DFT results

Task: estimate the PBEsol result for the neutral Cu interstitial in BaPtBiO6 [P312, trigonal] (27-atom cell).
Answer: density of states N(E) averaged over approximately EF ± 0.4 eV 0.355 states/eV per atom

Task: estimate the r2SCAN result for CoNiCu [P4mm, tetragonal].
Answer: E_f 0.08 eV/atom

Q: What does r2SCAN give for a Cd-for-In substitution (site 3 of 3) in Ca2In8Ga [Cmmm, orthorhombic] (1 in 24)?
A: The substitutional energy is 0.03 eV.

Task: estimate the r2SCAN result for the neutral B interstitial in HfTi2AlN [Cmcm, orthorhombic] (30-atom cell, from the pure elements).
Answer: E_f 0.73 eV

Task: estimate the rVV10 result for a Ti-for-As substitution (6-fold site) in arsenic triselenide [C2/m, monoclinic] (12.5% Ti) (remark: doubtful).
Answer: net spin magnetisation per cell 0.138 μ_B and highest spin magnetic moment among all atomic sites 0.123 μ_B

Q: What does HSEsol give for GaB2P2Sb [P3m1, trigonal]?
A: The electron band mass is 0.31 m₀.

Task: estimate the r2SCAN result for the TmHg(110) surface [Pm-3m, cubic] (5.2 Å film).
Answer: magnetic moment per atom 0.73 μB/atom

Q: What does PBEsol+U give for zinc metavanadate [Amm2, orthorhombic]?
A: The electron band mass is 1.68 m₀.

Q: What does MACE-MPA-0 (machine-learned potential) give for Ag2In2SeTe3 [C2, monoclinic]?
A: The modulus of rigidity (Hill average) is 11.87 GPa, the E_VRH is 32.16 GPa, the highest zone-center phonon frequency of the computed cell is 176.2 cm⁻¹, the ν_VRH is 0.354, the polycrystalline longitudinal elastic wave velocity vl is 3.059 km/s and the transverse elastic wave velocity in the polycrystal is 1.454 km/s.

Task: estimate the HSE12s result for the ordered Rb0.4Na0.6Br(010) surface [C2/m, monoclinic] (6.7 Å film).
Answer: conduction band minimum below the vacuum level 1.85 eV

Task: estimate the PBEsol result for a slab model of the (100) surface of LaPdAuGe2 (about 9 Å thick (on the ordered crystal's own axes)).
Answer: lattice constant a 4.394 Å, cell length b 10.16 Å, average nearest-neighbor distance ⟨dNN⟩ 2.646 Å and distance between the outermost atomic planes 6.840 Å

Q: What does PBEsol give for Ti5MnIr6 [P2/m] (remark: not the ground state)?
A: The cell volume per atom is 14.4 Å^3/atom.

Q: What does PET-OMat-S (machine-learned potential) give for an In-for-Ge substitution in La2Ni2GeAs [P-6m2, hexagonal] (1 in 4)?
A: The substitutional energy is 1.30 eV.

Q: What does HSE06 give for a Na-for-Sr substitution in cubic double perovskite strontium aluminum niobate (7.14% Na)?
A: The calculated energy of the lowest unoccupied state relative to the highest occupied state is 0.000 eV.

Task: estimate the r2SCAN result for the (11-20) surface of CoNi3Cu4 [R3m] (6.2 Å film).
Answer: surface energy σ 2.17 J m⁻²

Task: estimate the N12-SX result for YGa3N4 [Pmm2].
Answer: calculated energy gap 2.74 eV

Task: estimate the LDA result for the L10 AuCu(101) surface [P4/mmm, tetragonal] (19.9 Å film) (remark: doubtful: it includes the strain energy of another functional's geometry).
Answer: surface energy σ 1.40 J m⁻²

Q: What does HSE06+D3(BJ) give for a neutral S vacancy (site 3 of 7) in Hf3TiS7Se [Cm, monoclinic] (36-atom cell) (remark: doubtful)?
A: The calculated largest gap near EF is 1.107 eV.

Task: estimate the r2SCAN+D3(BJ) result for N substituting for Te (next to 3 Sb) in BiSb2Te3 [P-3m1] (1 in 18).
Answer: lattice constant a 4.283 Å, c-axis lattice parameter 24.46 Å, average bond length at the dopant site (3 nearest neighbors) 2.134 Å and relative change in volume per atom -1.767 %

Q: What does r2SCAN give for the NbW2Mo4(110) surface [Fmmm, orthorhombic] (5.1 Å film)?
A: The density of states N(E) averaged over approximately EF ± 0.2 eV is 0.948 states/eV per atom.

Task: estimate the MACE-MPA-0+D3(BJ) (machine-learned potential) result for Sb2SSeTe [C2/m, monoclinic].
Answer: E_f -0.26 eV/atom

Q: What does PBEsol give for the KInGe2O6(001) surface [C2/c, monoclinic] (8.2 Å film)?
A: The ionization potential is 5.69 eV.

Q: What does rev-vdW-DF2 give for YZr3Al8 [P3m1] (remark: doubtful: it includes the strain energy of another functional's geometry)?
A: The E_f is -0.54 eV/atom.

Q: What does SOGGA give for a neutral Te vacancy in Y3GeTe2 [Immm, orthorhombic] (30-atom cell)?
A: The density of states N(E) averaged over approximately EF ± 0.4 eV is 0.384 states/eV per atom.